According to PBEsol, HfS2 (P21/c) has an avg. 1NN shell distance (S site) of 2.576 Å.

According to PBEsol, YTaS4 (P2/c) has an avg. 1NN shell distance (S site) of 2.393 Å.